Formula  Symmetry  Case  Functional  Remark  Result
monoclinic InAl$_{5}$Sb$_{6}$ (indium aluminum antimonide)  Pm  Pb dopant on an Al site (site 3 of 5), 1 in 10  r2SCAN  -  lattice parameter along the a axis 7.725 angstrom; unit-cell parameter b 4.445 angstrom; unit-cell parameter c 10.90 angstrom; average bond length at the dopant site (4 nearest neighbors) 2.949 angstrom; ΔV$_{atom}$/V$_{atom}$ 2.823 %
tetragonal Sr$_{2}$Ca$_{2}$Bi$_{2}$S (strontium calcium bismuth sulfide)  I4/mmm  (100) slab, 12.9 Å film  HSE06  -  calculated E$_{gap}$ 0.27 eV
tetragonal LiHg$_{2}$AlSe$_{4}$ (lithium mercury aluminum selenide)  I-4  Ag dopant on a Hg site (site 1 of 2), 1 in 10  MACE-MPA-0 (machine-learned potential)  -  ΔE$_{sub}$ 0.28 eV
W$_{2}$S$_{3}$Te  -  vanadium dopant on a W site (next to 5 S and 1 Te) in a sheet, 1 in 12  PBEsol  doubtful  workfunction 5.76 eV